| formula | space group | system | functional | remark | result | observed |
|---|---|---|---|---|---|---|
| RbZn2BO3Cl2 | R32 | at 3 GPa | HSE06+BSE | - | binding energy of the lowest zero-momentum exciton 0.977 eV; energy of the lowest optically active exciton 5.121 eV; BSE refractive index at 589 nm 1.710 | - |
| Al1 Cu1 Ni1 | No. 99 | - | DFT (r2SCAN) | - | atomic volume 11.9 Å³ per atom | - |
| KNa3Te2 | P-4m2 | - | DFT (PBEsol) | - | frequency of the lowest Γ-point optical mode (negative values denote imaginary frequencies) 56.43 cm-1; relative permittivity ε<sub>r</sub> (electronic contribution, averaged over directions) 4.186; mean κ<sub>lat</sub> (T = 300 K) 0.982 W/mK; κ<sub>ph</sub>(300 K) perpendicular to the c axis 1.018 W/mK; c-axis lattice thermal conductivity at 300 K 0.910 W/mK; average κ<sub>L</sub> at 300 K (isotopically pure) 0.985 W/mK | - |
| zincblende magnesium selenide | - | +2.25% biaxial strain in the (111) plane | PET-MAD-S 1.6 (machine-learned potential) | without LO-TO splitting | highest optical phonon frequency at Γ 268 cm-1 | - |
| Pt1 Zr1 | No. 51 | - | hybrid DFT (HSE06) | - | E<sub>f</sub> -1.11 eV atom⁻¹ | Pt1 Zr1 (Cmcm): formation enthalpy = -190 kJ/mol |
| Ba4 S5 Se3 Si2 | No. 1 | - | r2SCAN+D3(BJ)-ATM | - | atomic volume 27.9 Å³ per atom | - |
| PbSe2 | I4/mcm | - | rMS-RPBEl | - | calculated band gap E<sub>g</sub> 0.00 eV | - |
| A15 V3Si | Pm-3n | -1% uniaxial strain along [110] | hybrid DFT (HSE06) | - | calculated band gap E<sub>g</sub> 0.00 eV | unstrained V3Si (Pm-3n): band gap = 0 eV (a metal, no gap) |
| ScTiN | P3m1 | - | DFT (r2SCAN) | - | E<sub>f</sub> -1.36 eV atom⁻¹ | - |
| copper(I) dicyanamide | No. 63 | +2% biaxial strain in the (010) plane, other dimensions held | r2SCAN+D3(BJ) | - | calculated band gap E<sub>g</sub> 2.38 eV | - |
| Cr3 Fe1 Mo2 | No. 166 | -3% uniaxial strain along [11-20] | DFT (r2SCAN) | - | frequency of the lowest Γ-point optical mode (negative values denote imaginary frequencies) 131.1 cm-1 | - |
| In1 Rb1 S4 Y2 | No. 187 | - | DFT (r2SCAN) | - | calculated lowest direct band-gap energy E<sub>dir</sub> 2.638 eV | - |
| α-BeI2 | Ibam | - | DFT (LDA) | - | calculated lowest direct band-gap energy E<sub>dir</sub> 3.947 eV | - |
| Co1 Fe1 Sb1 | No. 129 | - | HISS | - | net magnetization 1.50 μB/atom | - |
| AgVF6 | C2/m | - | DFT (r2SCAN) | - | calculated lowest direct band-gap energy E<sub>dir</sub> 1.199 eV | - |
| Al2 Cu1 Li1 Se1 Te3 | No. 1 | - | hybrid DFT (HSE06) | - | calculated band gap E<sub>g</sub> 2.56 eV | - |
| Cd4 Hg2 S1 Te5 | No. 156 | -1% biaxial strain in the (0001) plane | DFT (r2SCAN) | - | frequency of the lowest Γ-point optical mode (negative values denote imaginary frequencies) 14.08 cm-1 | - |
| Au2 Ba1 Bi2 Ca1 | No. 164 | on the lattice of BaCaAu2Sb2 | DFT (LDA) | - | frequency of the lowest Γ-point optical mode (negative values denote imaginary frequencies) 30.81 cm-1 | - |
| VSi2 | Fm-3m | - | mBEEF | - | average DOS within approximately ±0.2 eV of the Fermi level 0.778 states/eV per atom; average v<sub>F</sub> 4.402 10⁵ m/s; energy difference ΔE with respect to the P6422 phase 760.2 meV/atom | - |
| Ba2 O6 Ru1 Sc1 | No. 225 | - | DFT (PBEsol) | not the ground state | atomic volume 13.2 Å³ per atom | - |
| zirconium tritelluride | No. 11 | - | r2SCAN+D3(BJ) | - | E<sub>f</sub> -0.84 eV atom⁻¹ | - |
| Ta3Nb2 | R-3m | - | DFT (PBEsol) | - | average DOS within approximately ±0.2 eV of the Fermi level 1.301 states/eV per atom; arithmetic mean of the Voigt and Reuss shear moduli 61.45 GPa; aggregate Young's modulus Y (VRH) 167.0 GPa; elastic stiffness c11 276.1 GPa; elastic stiffness c12 156.9 GPa; elastic stiffness c13 156.7 GPa | - |
| Ir4PdAuZn6 | I4/mmm | +2% uniaxial strain along [001], other dimensions held | DFT (r2SCAN) | - | frequency of the lowest Γ-point optical mode (negative values denote imaginary frequencies) 65.87 cm-1 | - |
| Ba1 Ge2 Rh1 Si1 | No. 42 | - | DFT (PBEsol) | - | atomic volume 20.0 Å³ per atom | - |